Simulation summary

Q: What does r2SCAN+rVV10 give for cubic zinc-blende Zn0.67Mg0.33O with Ce substituted on 2.08% of the cation sites and 2.08% of the cation sites left vacant for charge compensation (fully relaxed Zn30Mg16CeO48 supercell, one special quasi-random structure)?
A: The effective coordination number of Zn is 4.0, the mean bond length of Zn is 1.970 Å, the effective coordination number of Mg is 4.0, the mean bond length of Mg is 1.959 Å, the effective coordination number of Ce is 4.4 and the mean bond length of Ce is 2.210 Å.

Task: estimate the r2SCAN+rVV10 result for layered hexagonal ZnO with Sc donors on 12.5% of the cation sublattice and compensating metal-site vacancies on 6.25% of it, flat layers imposed (fully relaxed Zn39Sc6O48 supercell, one special quasi-random structure).
Answer: effective coordination number of Zn 4.2, mean bond length of Zn 2.013 Å, effective coordination number of Sc 4.6, mean bond length of Sc 2.023 Å, effective coordination number of O 4.1 and mean bond length of O 2.016 Å